First-principles data

A surface Ti atom (bonded to 5 N, and to O of the adsorbate; 0.2 Å above the adsorbate-free surface's top heavy atom) beside intact adsorbed MeCHO on pristine TiN(100) (θ = 0.86 nm⁻²) was studied in RPBE ΔSCF on r2SCAN+rVV10 geometries (remark: its lab check passed, but had no case like this; its calibration, in a metal, may not carry over), where its Ti 2p3/2 XPS peak position on a Fermi-referenced binding-energy scale calibrated with one measured line equals 455.41 eV.

A surface Ti atom (bonded to 8 Si, and to N of the adsorbate; 0.1 Å above the adsorbate-free surface's top heavy atom) beside intact adsorbed HNMe2 on pristine C54 TiSi2(001) (θ = 0.64 nm⁻²) was studied in r2SCAN ΔSCF on r2SCAN+rVV10 geometries (remark: its lab check passed, but had no case like this; the thin slab distorts; the surface is metastable, as it has a lower form; its calibration, in a metal, may not carry over), where its Ti 2p3/2 XPS peak position on a Fermi-referenced binding-energy scale calibrated with one measured line equals 454.05 eV.

A surface Ti atom (bonded to 5 O, and to Cl of the adsorbate; 0.7 Å below the adsorbate-free surface's top heavy atom) beside intact adsorbed MoO2Cl2 on bare anatase TiO2(101) (coverage 0.86 per nm²) was studied in PBEsol ΔSCF on r2SCAN+rVV10 geometries (remark: its lab check passed, but had no case like this; partly dissociated, with a bond stretched by over 18%; its calibration, in a metal, may not carry over; less sure for a transition metal in a compound), where its BE(Ti 2p3/2) relative to E_vac of the surface prior to adsorption (single-line experimental calibration) equals 463.10 eV.

A Ti atom (bonded to 3 O at 1.85 to 2.14 Å and 4 N at 2.20 to 2.42 Å; 0.6 Å outside the electrode's outer plane) in a stack of monoclinic HfO2(010) between TiN(001) electrodes with 7.5 more O per nm² was studied in PBEsol ΔSCF on r2SCAN geometries (remark: atoms' shifts narrowly missed their lab check; one small model of the interface), where its Fermi-level-referenced Ti 2p3/2 binding energy (calibrated with one measured line) equals 456.87 eV, its relative Ti 2p binding energy (mean line inside the electrode set to zero) equals 1.29 eV, its initial-state Ti 2p binding-energy shift with respect to the average line position in the electrode interior equals 1.06 eV and its final-state effect on the titanium 2p binding energy relative to the average inside the electrode equals 0.23 eV.